{"formula": "monoclinic Ti₂P₂As₃I₃", "sg": "Cm", "case": "under uniaxial strain of +3% in the [010] direction", "xc": "DFT-PBE", "density of states within about 0.2 eV of the Fermi level [states/eV per atom]": 0.485}